crystal  system  method  remark  Hill bulk modulus [GPa]  Hill shear modulus [GPa]
polar Pca2₁ phase of Hf$_{0.5}$Zr$_{0.5}$O$_{2}$ with 12.5 cat.% Sc and 6.25 cat.% Mo  cell and ions relaxed to zero stress, single Hf$_{13}$Zr$_{13}$Sc$_{4}$Mo$_{2}$O$_{64}$ SQS cell  HSE06  not checked against measurements  154  92
polar Pca2₁ phase of HfO$_{2}$ with 3.12 cat.% La and 3.12 cat.% P  cell and ions relaxed to zero stress, single Hf$_{30}$LaPO$_{64}$ SQS cell  HSE06  not checked against measurements  194  100
vacancy-compensated Ag-doped Pca2₁ HfO$_{2}$, Ag on 6.25% of cation sites and vacancies on 4.69% of O sites  cell and ions relaxed to zero stress, single Hf$_{30}$Ag$_{2}$O$_{61}$ SQS cell  r2SCAN+rVV10  not checked against measurements; uncertain, as one strain is very soft  206  85
vacancy-compensated Eu-doped HfO$_{2}$ (monoclinic, P21/c) with 18.8% Eu on cation sites and 4.69% vacancies on O sites  cell and ions relaxed to zero stress, single Hf$_{26}$Eu$_{6}$O$_{61}$ SQS cell  r2SCAN+rVV10  not checked against measurements  186  86